MgZrMn4 (space group F-43m)
functional: r2SCAN
lowest optical-branch frequency at the BZ center (negative for an imaginary mode): 125.0 1/cm

LuHfNO2 (space group I212121)
functional: PBEsol
remark: without LO-TO splitting
highest optical phonon frequency at Γ: 852 1/cm

Hf6O (space group P-31m)
functional: PBEsol
cell volume per atom: 18.9 Å³/atom

Li5PSe (space group P4/mmm)
functional: MACE-MPA-0 (machine-learned potential)
C44: 45.81 GPa
Poisson's ratio (Voigt–Reuss–Hill average): 0.203
longitudinal sound speed in the polycrystalline material: 6.116 km s⁻¹
polycrystalline transverse sound velocity: 3.732 km s⁻¹
Debye temperature derived from elastic moduli: 492.8 K

WPtCu (space group P4/nmm), (110) in-plane biaxial strain of -2%
functional: PBEsol
cell volume per atom: 13.8 Å³/atom

Zr4GeSi (space group I422)
functional: r2SCAN
bulk resistivity × MFP, c direction: 11.52 10⁻¹⁶ Ω m²

silica (space group Ibam), (010) in-plane biaxial strain of -2.4%
functional: PBEsol
ΔE vs. the undeformed cell: 3.904 meV per atom
mean in-plane stress (negative in compression): -2.017 GPa

CaThI6 (space group C2/m)
functional: r2SCAN+D4
average electron effective mass: 1.12 m_e